Simulation summary

According to PBEsol+SOC, Ni9Ga2Ge (nickel gallium germanide) (P-3m1) has a computed band gap of 0.00 eV.
At the rMS-RPBEl level, Ti3NbMoGa3 (P4mm) shows a computed band gap of 0.00 eV.
At the DFT-HSE06 level, CdS (P63mc) (at 3 GPa) shows a computed band gap of 2.32 eV. Experimentally, CdS (phase not stated) at ambient pressure has a band gap of 2.4 eV (bulk macrocrystals).
According to TM, intermetallic Ca4In (I4/m) has a computed band gap of 0.00 eV.
According to DFT-HSE06, NaK2TlBr4 (sodium potassium thallium bromide) (Cmmm) has a computed band gap of 4.49 eV.
According to DFT-r2SCAN, Mg4Mn4Si3Ge (I4mm) (uniaxial strain ε = +1.5% along [110]) (remark: not the ground state) has a computed band gap of 0.00 eV.
According to DFT-PBEsol, ZrMoN2 (P-6) has a computed band gap of 0.00 eV.
According to DFT-HSE06, RbBiSTe (R3m) has a computed band gap of 1.95 eV.
At the B3PW91 level, Al6NP5 (Pmm2) shows a computed band gap of 1.59 eV.
At the optB88-vdW level, Ba4P2O (Cmce) (under biaxial strain of +0.5% in the (001) plane) shows a computed band gap of 1.22 eV.
At the HSEsol level, BaSrNF (R3m) shows a computed band gap of 2.70 eV.
At the N12 level, Ba2Tl2O5 (Ima2) shows a computed band gap of 0.00 eV.